Simulation summary

Compound & System & Functional & Remark & Shortest bond from adsorbate Nb to surface Si [Å] & Shortest bond from adsorbate Nb to surface Nb [Å] & Shortest bond from adsorbate I to surface Si [Å] & Shortest bond from adsorbate I to surface Nb [Å] & Longest Nb-I bond length within the adsorbate [Å] \\
\hline
NbI5 adsorbed on Si-terminated NbSi2(10-12) precovered with 9.8 H per nm² & 1.53 nm² cell & rev-vdW-DF2 & the surface itself rearranges; the layer rearranges into a higher form than its reference, and a lower one may exist & 2.56 & 3.48 & 2.97 & 2.92 & 3.02 \\